DFT results

TPSS gives InAlGa2Se2S2 (space group P3m1, No. 156) (superlattice period 1 + 1) a hole mass (harmonic mean over directions) of 0.494 m_e. r²SCAN gives hafnium germanate (HfGeO4) (space group I4_1/a, No. 88) (remark: doubtful) a hole mass (harmonic mean over directions) of 1.439 m_e. HSE gives Sr2BaTeS2 (space group Cc, No. 9) a hole mass (harmonic mean over directions) of 0.521 m_e. r²SCAN gives cubic perovskite LAO (remark: doubtful) a hole mass (harmonic mean over directions) of 0.908 m_e.